DFT results

At the PET-OMat-S (machine-learned potential) level, the (10-10) surface of TiCu2 (P6/mmm) (7.3 Å film) shows a surface energy of 2.02 J m-2.